Simulation summary

4H-silicon carbide, native Si interstitial, 4H polytype, charge -1, spin 1/2, about C1 symmetry, nucleus: Si with 4 C at 1.83 to 1.90 Å, 2.76 Å from the atom with the most spin / HSE (remark: this charge is never the stable one) / net spin on the atom (in its Voronoi cell) 0.014 electrons / net s spin on the atom (in its PAW sphere) 0.002 electrons / net p spin on the atom (in its PAW sphere) 0.003 electrons / net d spin on the atom (in its PAW sphere) 0.003 electrons
c-silicon, substitutional Pt atom neighboring a substitutional As atom, charge -1, spin 1, about C3v symmetry, nucleus: Si with 4 Si at 2.36 Å, 7.69 Å from the atom with the most spin, mean of 6 alike / r2SCAN on HSE06 geometries (remark: the ground state is unsure; sensitive to the k-mesh) / net spin on the atom (in its Voronoi cell) 0.014 electrons
m-hafnium dioxide, native O interstitial, charge -1, spin 1/2, about C1 symmetry, nucleus: Hf with 8 O at 2.06 to 2.31 Å, 2.1 Å from the atom with the most spin / PBEsol on HSE06 geometries (remark: this charge is never the stable one) / net spin on the atom (in its Voronoi cell) -0.011 electrons